Crystal, Space group, Case, Method, Remark, Result
orthorhombic Ga1 Pd1 Sc1, Pnma, "(001) facet, 7.5 Å thick layer", r2SCAN meta-GGA, -, surface energy 1.8 J/m2
tetragonal Fe3 Ta2 Zr1, P4/mmm, "(101) facet, 11.6 Å thick layer", r2SCAN meta-GGA, -, net moment 0.5 μB/atom
rhombohedral Bi1 I1 Mg1 Sr1, R-3m, "atomically thin sheet, 2 ML", SCAN, -, ionization energy 5.1 eV
orthorhombic Cd1 Pb1 Rb2, Cmcm, -, TPSS, doubtful: it includes the strain energy of another functional's geometry, energy of formation -0.1 eV/atom